beta-Si3N4, Pt-on-Si substitution, charge -1, spin 1/2, about C1 symmetry, nucleus: Si with 4 N at 1.65 to 1.75 Å, 3.09 Å from the atom with the most spin / DD-PBE0 on HSE06 geometries (remark: the isotropic part lacks core polarization) / isotropic ²⁹Si hyperfine coupling a -5.29 MHz / axial ²⁹Si hyperfine coupling b (A∥ = a + 2b) -0.71 MHz